Calculated properties

InSc<sub>3</sub>Al<sub>2</sub>N<sub>6</sub> [Cm, #8] (using the InGa<sub>3</sub>Al<sub>2</sub>N<sub>6</sub> cell parameters) was studied in PBEsol (remark: doubtful), where its hole effective mass m<sub>h</sub>* harmonically averaged over directions equals 1.772 m₀.
Within vdW-DF-C09, ordered LuIn<sub>0.5</sub>Ga<sub>0.5</sub>O<sub>3</sub> [P-3m1, #164] (using the Sc<sub>2</sub>InGaO<sub>6</sub> cell parameters) is found to have an average electron effective mass of 0.26 m₀.
Within PBEsol, CoNi<sub>2</sub>Cu [P2/m, #10] (-2.4% uniaxial deformation along [010]) is found to have an electronic density of states near the Fermi level (within about 0.2 eV) of 1.292 states/eV per atom, a ⟨v<sub>F</sub>⟩ of 2.428 10⁵ m/s, a spin polarization near the Fermi level of -70.67 %, a largest single-site spin moment (m<sub>max</sub>) of 1.622 μB, a strain energy of 6.065 meV per atom and a stress along the uniaxial loading direction (positive for tension) of -7.816 GPa.
VMoSe<sub>3</sub>S [P3m1, #156] was studied in HSE06, where its largest single-site spin moment (m<sub>max</sub>) equals 1.131 μB.
Within PBEsol, MgCd<sub>3</sub>Zn<sub>3</sub>Se<sub>7</sub> [R3m, #160] is found to have a hole effective mass m<sub>h</sub>* harmonically averaged over directions of 0.236 m₀.
Within revPBE, a freestanding sheet of HAlO<sub>2</sub> (ε<sub>yy</sub> = +2.4%, other strain components zero, y in-plane and ⊥ shortest lattice vector) is found to have an E<sub>vac</sub> − E<sub>CBM</sub> of 1.12 eV.
Nb<sub>2</sub>MoO<sub>6</sub> [P4<sub>2</sub>/mnm, #136] was studied in LDA, where its electronic density of states near the Fermi level (within about 0.4 eV) equals 0.390 states/eV per atom.
CdI2-type MgBr2 [P-3m1] (-1% biaxial strain in the (0001) plane) was studied in PBE+D3(BJ), where its static k value equals 6.1.
Within HSE06, ordered Mg<sub>0.5</sub>Zn<sub>0.5</sub>Te [P3m1, #156] (+2% equibiaxial strain in (0001)) is found to have a calculated minimum vertical band gap of 1.898 eV.
AgAlTe2 [I-42d] (+2.25% biaxial strain in the (001) plane) was studied in PBE+D3(BJ), where its average electron effective mass equals 0.12 m₀.
ordered CoGe<sub>0.4</sub>Si<sub>0.6</sub> [P4/mmm, #123] was studied in SevenNet-l3i5 (machine-learned potential), where its lowest optical phonon frequency at Γ (imaginary shown as negative) equals -47.59 cm-1.
Within r2SCAN, MgZr [P-6m2] (remark: doubtful) is found to have a ⟨v<sub>F</sub>⟩ of 3.719 10⁵ m/s.
ordered Co<sub>2</sub>Si<sub>0.25</sub>Ge<sub>0.75</sub> [P-6m2, #187] was studied in PBEsol, where its electronic density of states near the Fermi level (within about 0.4 eV) equals 1.191 states/eV per atom.
Within PBE, KScSTe [R3m] (+1.5% uniaxial strain along [11-20], other dimensions held) is found to have a strain energy of 1.318 meV per atom and a stress along the uniaxial loading direction (positive for tension) of 1.070 GPa.
Within LDA, Sc<sub>2</sub>Ge<sub>2</sub>Te<sub>5</sub> [P-3m1, #164] (+1% equibiaxial strain in (11-20)) is found to have a calculated minimum vertical band gap of 0.842 eV.
GeSi3C3Sn [R3m] (-0.5% uniaxial strain along [1-100]) was studied in PBEsol, where its electronic density of states near the Fermi level (within about 0.2 eV) equals 0.140 states/eV per atom, its strain energy equals 0.283 meV per atom and its stress along the uniaxial loading direction (positive for tension) equals -1.233 GPa.
Gd<sub>2</sub>CuO<sub>4</sub> (gadolinium cuprate) [I4/mmm, #139] (ε = -1.5% along [110], all other strain components zero) was studied in PBEsol, where its mean nearest-neighbor separation equals 2.107 Å, its shortest Gd–X distance (X in the first shell) equals 2.251 Å and its longest Gd–X distance (X = first-shell neighbor) equals 2.251 Å.
In the lab, HfO2 (phase not stated) shows a smallest direct gap of 5.9 eV. HfO2 [P42/nmc] was studied in r2SCAN, where its calculated minimum vertical band gap equals 4.910 eV.
Within PBEsol, Ta<sub>3</sub>Co<sub>3</sub>Ge<sub>2</sub>Si [P-6, #174] is found to have a ρ<sub>calc</sub> of 12.19 g/cm^3, a mean nearest-neighbor separation of 2.425 Å, a lattice parameter a of 6.197 Å, a c of 3.657 Å and an average distance from the Ta site to its 15 nearest neighbors of 2.867 Å.
HfWTi<sub>2</sub>O<sub>8</sub> [Imm2, #44] (-1.6% uniaxial deformation along [010]) was studied in SevenNet-l3i5 (machine-learned potential), where its atomic volume equals 11.5 Å3/atom.
NaLiS2 [P3m1] (+1% biaxial strain in the (0001) plane) was studied in PBEsol+D3, where its atomic volume equals 18.8 Å3/atom.
Within r2SCAN, HfAg<sub>3</sub>C [Pm-3m, #221] is found to have a formation energy of 0.97 eV atom⁻¹.
Within r2SCAN, BeHg<sub>3</sub>Zn<sub>2</sub>Se<sub>6</sub> [Cm, #8] is found to have a formation energy of -0.49 eV atom⁻¹.
Within PBEsol, ordered Sn<sub>0.5</sub>Ge<sub>0.5</sub>O<sub>2</sub> [Cmmm, #65] (+1% equibiaxial strain in (001)) is found to have a lowest optical phonon frequency at Γ (imaginary shown as negative) of 122.5 cm-1.